Calculated properties

r²SCAN run on substitutional B on the Si site at the Si-terminated NiSi2(111)/Ta-terminated WC-type TaN(0001) coincidence interface, 1 solute per 0.88 nm², 7:12 surface unit cell match, twist angle 10.9°, TaN strain -1% and -1% (remark: not checked against measurements; an idealized interface, with no sites tried inside the TaN; the host has moments that may be an artifact; the conductor would break within itself first) finished: E_seg,FS (substitutional site in bulk NiSi2, solute on the NiSi2 fracture surface, negative if favourable) = -0.25 eV